Calculated properties

We ran r2SCAN on HSE06 geometries on the complex formed by Sr incorporated on the Hf sublattice and Sr incorporated on the Hf sublattice (SrHf–SrHf) in HZO (Pc, no. 7) (polar orthorhombic phase, Hf and Zr in alternate (001) planes, charge -1, spin 1/2, about C1 symmetry, nucleus: Zr with 7 O at 2.03 to 2.38 Å, 2.11 Å from the atom with the most spin) (remark: this charge is never the stable one; the sign means little, as η is near 1) and found that its quadrupolar coupling constant of ⁹¹Zr is -21.5 MHz.

When Ge on Zr's site next to interstitial O in monoclinic ZrO2 (P21/c) (charge +1, spin 1/2, about C1 symmetry, nucleus: Zr with 8 O at 2.07 to 2.83 Å, 2.21 Å from the atom with the most spin) is calculated with HSE06, the quadrupolar coupling constant of ⁹¹Zr is 28.7 MHz, the asymmetry of the EFG tensor is 0.76, the Voronoi spin population of the atom is -0.001 electrons and the d-projected spin magnetization within the atom's PAW sphere is -0.002 electrons.